Simulation summary

compound & space group & case & method & remark & result & measured \\
\hline
trirutile Li₂GeF₆(101) slab & - & 8.1 Å thin film & HSE & - & computed minimum direct band gap 8.885 eV & - \\
rhombohedral LiSbF₆(10-10) slab & R-3 & 4.5 Å thin film & r²SCAN & - & computed minimum direct band gap 1.337 eV & - \\
orthorhombic Mg₂Cd₃STe₄(100) slab & Imm2 & 6.7 Å thin film & PBEsol+D3(BJ) & - & computed minimum direct band gap 2.115 eV & - \\
orthorhombic NiSiSe & Pca2₁ & - & HSE & - & computed minimum direct band gap 0.881 eV; hole effective mass (harmonic mean over directions) 0.291 m_0 & - \\
orthorhombic BaSr₂O₃(100) slab & Immm & 7.4 Å thin film & r²SCAN & - & computed minimum direct band gap 2.224 eV & - \\
CdZn3Se2Te2 & Cm & (010) surface, 4.2 Å film & r²SCAN+D3(BJ) & - & computed minimum direct band gap 2.982 eV & - \\
orthorhombic Cd₃Hg₂SeTe₄ & Imm2 & - & HSE & - & computed minimum direct band gap 0.739 eV & - \\
monoclinic Cu₂SiSe₃(010) slab & Cc & 11.6 Å thin film & r²SCAN & - & computed minimum direct band gap 0.914 eV & - \\
In₂Te₅(II) & - & - & HSE12 & - & computed minimum direct band gap 1.478 eV & - \\
orthorhombic Fr₄RbBr₅(100) slab & Immm & 10.2 Å thin film & HSEsol & - & computed minimum direct band gap 4.560 eV & - \\
SrO & P63/mmc & - & rMS-RPBEl & - & computed minimum direct band gap 3.125 eV & SrO (phase not stated): smallest direct gap = 5.79 eV (2 K, at X) \\
CuH & P63mc & (11-20) surface, 8.5 Å film & rSCAN & - & computed minimum direct band gap 1.154 eV & - \\
trigonal SrPtPdO₆(11-20) slab & P312 & 5.2 Å thin film & GGA-PBEsol & - & computed minimum direct band gap 0.411 eV & - \\
MgPb2Se3 & P-3m1 & (10-10) surface, 10.8 Å film & r²SCAN & - & computed minimum direct band gap 1.113 eV & - \\
RbK3Na2As2 & P3m1 & (11-20) surface, 5.3 Å film & HSE & - & computed minimum direct band gap 0.584 eV & - \\
orthorhombic ScIn₃AlN₅ & Imm2 & - & HSE & - & computed minimum direct band gap 1.585 eV & - \\
monoclinic Cd₃Se₂Te & Cc & - & HISS & - & computed minimum direct band gap 1.795 eV & - \\
ZnInNO & Pmc21 & (010) surface, 17.4 Å film & r²SCAN+D4 & - & computed minimum direct band gap 0.470 eV & - \\
tetragonal RbSrCl₂Br(101) slab & P4/mbm & 7.0 Å thin film & GW (G0W0 from r²SCAN) & doubtful: the cells may differ in a second way, such as a distortion that only some of them made, so their differences needn't come from the stated change & computed minimum direct band gap 7.625 eV & - \\
γ-InSe & R3m & - & HSE06+D3 & - & computed minimum direct band gap 1.220 eV; hole effective mass (harmonic mean over directions) 0.278 m_0 & smallest direct gap = 1.35 eV (rhombohedral), hole mass = 0.17 m_e (γ, along c, photoluminescence) \\
tetragonal SrTe₂ & I4/mcm & - & N12-SX & - & computed minimum direct band gap 2.065 eV & - \\
monoclinic Cu₂HfSSe₂(001) slab & C2/m & 6.6 Å thin film & HISS & - & computed minimum direct band gap 1.725 eV & - \\
NaBH4 & P42/nmc & (001) surface, 11.6 Å film & GGA-PBEsol & - & computed minimum direct band gap 5.792 eV & - \\
orthorhombic ZnAlNO & Pca2₁ & - & HSE & - & computed minimum direct band gap 3.640 eV & - \\